Formula  Space group  observed  Functional  Bulk modulus K [GPa]
AgCuNiSn  Pm, no. 6  -  PET-OMat-S (machine-learned potential)  106
Hf2TaSi9C12  P31m, no. 157  -  PET-OMat-S (machine-learned potential)  184
Li2MgHg  P4/mmm  -  MACE-MPA-0 (machine-learned potential)  30
Mn2Fe2Pt5Ni7  P2  -  PET-OMat-S (machine-learned potential)  165
In6Te3Se2S  P3m1, no. 156  -  PBE+D3(BJ)  26
InGaNAs  Pmc21, no. 26  -  PET-OMat-S (machine-learned potential)  78
In6P4SbAs  C222, no. 21  -  r²SCAN  61
Cd4Zn2Te5S  P1, no. 1  -  PET-MAD-S 1.6+D3(BJ) (machine-learned potential)  45
Bi4Se3SI4  Pm  -  PET-MAD-S 1.6 (machine-learned potential)  13
YSc3B8  P6/mmm, no. 191  -  MACE-MPA-0 (machine-learned potential)  209
KTlTiF6  P3m1, no. 156  -  PBE  25
Sc4InAl2N7  R3m, no. 160  -  PET-OMAD-S (machine-learned potential)  212
LaRu3B2  P6/mmm, no. 191  -  r²SCAN  222
ordered AlSb0.75As0.25  P-43m, no. 215  -  LAK  56
ordered Hf0.5Zr0.5Cl4  P2, no. 3  -  PET-MAD-S 1.6+D3(BJ) (machine-learned potential)  12
MgBiSbO6  P42nm, no. 102  -  SevenNet-l3i5 (machine-learned potential)  133
zinc-blende cadmium(II) selenide  -  CdSe (P63mc): bulk modulus = 53.2 GPa (ultrasonics)  Stillinger-Weber (force field)  54
NbVN2  Pmm2, no. 25  -  PBEsol  339
Ti4Pt4Sn3Pb  P-43m  -  PBEsol  148
YScAl2O6  R3, no. 146  -  LDA  198
Si2SnC  P31m, no. 157  -  r²SCAN  112
Ba2TiRuO6  P4/mmm, no. 123  -  MACE-MPA-0 (machine-learned potential)  163
ordered Mg0.6Zn0.4O  C2/m, no. 12  -  MACE-MPA-0 (machine-learned potential)  158
In4GaPAs4  R3m  -  SevenNet-l3i5 (machine-learned potential)  51